the reaction Al(EtCp)Cl* → Al(EtCp)* + Cl* on Al-terminated RuAl(100) was studied in RPBE//rev-vdW-DF2 (remark: this method puts whole depositions too far uphill), where its reaction energy (each species adsorbed separately) equals 0.10 eV.